First-principles data

| crystal | symmetry | case | method | result |
|---|---|---|---|---|
| HfSe1.875S1.125 | P21/m | random alloy | r2SCAN+rVV10 | formation energy -1.25 eV/atom |
| (101)-oriented C₁₂H₁₀O₂PbS₂ surface | P2₁/c | outermost layer H, subsurface a half layer of H₄C₂O₂, 2 C and H, from the bulk band edges | HSE | ionization potential 5.37 eV |